Na2ZnH2Te [Pnma] by an optimally tuned hybrid (PBE-based, with a spin-orbit correction) → theoretical excess of the least direct gap over the band gap, by the optimally tuned hybrid 0.33 eV
In7Ga8Al16IrO48 [P1, no. 1] by r2SCAN meta-GGA → bulk modulus 163 GPa
Mn3FeOs4 [Amm2, no. 38] by r2SCAN meta-GGA → formation energy -0.03 eV per atom
RbTmHfSe4 [P-1, no. 2], elements: metals by r2SCAN+rVV10 → energy of the cheapest swap of two unlike atoms 0.12 eV
Mn12CP23 [P1, no. 1] by r2SCAN meta-GGA → shear modulus 112 GPa, Young's modulus 259 GPa
ZnTiV2O8 (10-1) [C2/m, no. 12] by r2SCAN meta-GGA → ionization energy 8.11 eV
Ti2ZnAl (203) [P4/mmm, no. 123] by GGA-PBEsol → surface energy 2.04 J/m²
Na2AcNiAl21O35 [P-1, no. 2] by r2SCAN meta-GGA → largest atomic moment 1.63 μB, magnetisation 0.00 T, lead of parallel spins over the best other order -2 meV per magnetic atom
MnFeNi4Rh2 [P4mm] by r2SCAN meta-GGA → volume 12.0 Å³ per atom
Zr5CTe3 [C2/m, no. 12] by r2SCAN meta-GGA → bulk modulus 77 GPa
CsHg2AuSi2Te6 [P2/c, no. 13] by r2SCAN+rVV10 → magnetic moment 0.00 μB per atom
Cu2NiTcO4 [P-1, no. 2] by r2SCAN+U → theoretical band gap 1.10 eV
CdInAlGeP4 [I-4, no. 82] by r2SCAN meta-GGA → magnetic moment 0.00 μB per atom
Ba2Zr5N8 [Cm], interstitial He by r2SCAN meta-GGA → change of the cell's net moment with one He atom added 0.00 μB
La5Te4 [I4/m, no. 87] by r2SCAN meta-GGA → volume 36.7 Å³ per atom
Na3BO3 [P21/c, no. 14] by r2SCAN meta-GGA → electronic permittivity by r2SCAN 2.34
LuWN3 [C2/c, no. 15] by DFT-LDA → density 9.39 g/cm³, energy above competing phases 73 meV/atom
NbTc4Ge2 [P42/mnm, no. 136] by r2SCAN meta-GGA → formation energy -0.12 eV per atom
Mn5Ta4O15 [P3c1, no. 158] by HSE06 hybrid DFT → magnetic moment 0.00 μB per atom
NaHf3N4 [P63/mmc, no. 194] by r2SCAN meta-GGA → bulk modulus 163 GPa
Y2HfSnW2O12 [Pc, no. 7] by r2SCAN meta-GGA → magnetic moment 0.00 μB per atom
Cs2Ba4Ag2Au21 [C2/m, no. 12] by r2SCAN+rVV10 → volume 23.7 Å³ per atom
ScIn7O12 [R-3, no. 148], gap: HSE06, wavelength: 589, thickness: 500 by r2SCAN meta-GGA → theoretical Kane energy of the transition across the least direct gap 0.00 eV
Hf2ZrC2N [P4/nmm] by r2SCAN meta-GGA → theoretical band gap 0.00 eV